Computed values

## InGaZnO4 (P2/m), N on O's site next to N on O's site, Ga and Zn ordered in rows, charge +3, spin 1/2, on the O site with 2 Ga and 2 Zn at a mean 1.99 Å and the O site with 1 Ga and 3 In at a mean 2.15 Å, about Cs symmetry, nucleus: In with 6 O at 2.10 to 2.40 Å and 1 N at 2.35 Å, 2.35 Å from the atom with the most spin
r2SCAN on HSE06 geometries results
indium-115 quadrupole coupling constant eQV_zz/h: 152 MHz
net unpaired spin inside the atomic Voronoi polyhedron: 0.023 electrons

## bixbyite In2O3 (Ia-3), Co on In's site, charge +1, spin 1/2, on the In site with 6 O at a mean 2.18 Å, about S6 symmetry, nucleus: In with 6 O at 2.12 to 2.27 Å, 3.3 Å from the atom with the most spin, mean of 6 alike
hybrid DFT (HSE06) results
indium-115 quadrupole coupling constant eQV_zz/h: 156 MHz
asymmetry of the EFG tensor: 0.79
net unpaired spin inside the atomic Voronoi polyhedron: 0.002 electrons
s contribution to the site's PAW-sphere spin magnetisation: 0.001 electrons
p-projected spin magnetization within the atom's PAW sphere: 0.001 electrons